DFT results

Crystal & System & Theory & Remark & Result \\
\hline
InGaZnO4 in a low-density amorphous state at 4.75 g/cm³ & Zn atom (bonded to 4 O; 3.18 Å from the defect) at an O vacancy holding one H (charge -1; as H on metal; the missing O was bonded to 1 Ga and 3 Zn; nearest metals Ga at 1.7 Å, Zn at 1.8 Å, Zn at 2.1 Å, Ga at 3.7 Å and In at 3.7 Å) & r2SCAN meta-GGA & such values missed their lab check; a learned potential made the glass; it may ionize in a larger cell; metals trap two of the electrons, and in HSE06 such forms are almost never as stable as charge +1 & ⁶⁷Zn quadrupole coupling constant (C_Q) 27.9 MHz; quadrupolar asymmetry parameter η_Q 0.45 \\
bare Ru(0001) slab & reaction Ru(tmm)(CO)3 → C7H5O3Ru* + H* (by C-H scission; Ru(tmm)(CO)3 = tricarbonyl(trimethylenemethane)ruthenium) at a full inhibitor layer of thiophene (bound by thiophene → C4H4S*; 2.5 per nm²), simulation cell cross-section 1.57 nm² & r2SCAN+rVV10 & - & Bader partial charge on the reacting Ru atom in the transition-state structure 0.14 e; Bader partial charge on the reacting C atom in the transition-state structure -0.27 e; Bader partial charge on the reacting H atom in the transition-state structure -0.01 e \\
α-cristobalite SiO2(101) with 4.9 single silanols per nm² & gain peak (mostly the umbrella of CH3 bonded to Si) in the infrared difference spectrum (after less before, reacting groups only, field normal to the surface, 20 cm-1 line width) of the step O-H* + SiMe3Cl → O-SiMe2Cl* + CH4, 1.6 nm² cell & r2SCAN+rVV10 & such values missed their lab check in r2SCAN+rVV10; the product may have lower forms & harmonic vibrational frequency 1282 cm⁻¹ \\
bare (-111) surface of monoclinic HfO2 & surface Hf atom (bonded to 6 O, and to F of the adsorbate; 1.2 Å below the adsorbate-free surface's top heavy atom; one of 3 alike) beside reacted MoF6 (split into F5Mo (on Hf and O) and F (on Hf)), surface coverage 0.76 nm⁻² & PBEsol ΔSCF on r2SCAN+rVV10 geometries & its lab check passed, but had no case like this; its calibration, in a metal, may not carry over; other products may be lower; less sure for a transition metal in a compound & Hf 4f7/2 binding energy (referenced to the vacuum level of the adsorbate-free surface, calibrated to one measured line) 21.28 eV \\